Calculations on one C atom captured by the Al monovacancy in cubic Ni3Al (Pm-3m, no. 221) with PBEsol on rescaled r2SCAN geometries (remark: not checked against measurements; run without spin, though r2SCAN would give the crystal moments) yield a log10 of the vacancy concentration per host atom required to trap 50% of the C at 100 °C of -3.9, a log10 of the vacancy concentration per host atom required to trap 50% of the C at 400 °C of -2.8 and a log10 of the vacancy concentration per host atom required to trap 50% of the C at 800 °C of -2.3.